## Cu₂ZnNiO₅ in #10
r2SCAN+U results
remark: the magnetic order is undecided
total magnetic moment per atom: 0.0 Bohr magnetons per atom

## TiMn₃RuP₄ in #11
r2SCAN+rVV10 results
total magnetic moment per atom: 0.4 Bohr magnetons per atom

## lanthanum orthoferrite (LaFeO₃)
r2SCAN+U results
total magnetic moment per atom: 0.0 Bohr magnetons per atom
expt.: saturation moment per atom = 0.0088 μB (orthorhombic perovskite, single crystal, in a saturating field, weak ferromagnetic moment of canted antiferromagnet)

## Al₂SiO₅ in #55
DFT (r2SCAN) results
total magnetic moment per atom: 0.0 Bohr magnetons per atom

## MgAlSb in Cmcm
r2SCAN+rVV10 results
total magnetic moment per atom: 0.0 Bohr magnetons per atom

## Ti₄MnInGaAl in #47
DFT (r2SCAN) results
total magnetic moment per atom: 0.1 Bohr magnetons per atom

## BiSi₂Se₆ in #14
r2SCAN+rVV10 results
total magnetic moment per atom: 0.0 Bohr magnetons per atom

## Co₃Cu₅ in #166
DFT (PBEsol) results
remark: the magnetic order is undecided
total magnetic moment per atom: 0.2 Bohr magnetons per atom

## V₃Sb₄ in #12
r2SCAN+rVV10 results
total magnetic moment per atom: 0.0 Bohr magnetons per atom

## Cu₄AuPO₄ in #2
r2SCAN+rVV10 results
remark: the magnetic order is undecided
total magnetic moment per atom: 0.1 Bohr magnetons per atom

## Mn₂Sc₂S₅ in #160
r2SCAN+rVV10 results
total magnetic moment per atom: 0.0 Bohr magnetons per atom

## Ba₂CuZrN₃ in #62
DFT (r2SCAN) results
total magnetic moment per atom: 0.0 Bohr magnetons per atom